DFT results

iridium dioxide (IrO2) (P42/mnm), vacancy-assisted Zn migration, substitutional on the Ir site, paired with an Ir vacancy, chemical potentials limited by the elemental phases or spontaneous vacancy formation, competing compounds neglected
functional: r2SCAN meta-GGA
remark: this method missed its lab check; a structure wasn't relaxed in its final electronic state; diffusion in real samples may be far faster
Q with thermal equilibrium vacancies (Ir-rich limit): 8.09 eV
Q with thermal equilibrium vacancies (O-rich limit): 5.23 eV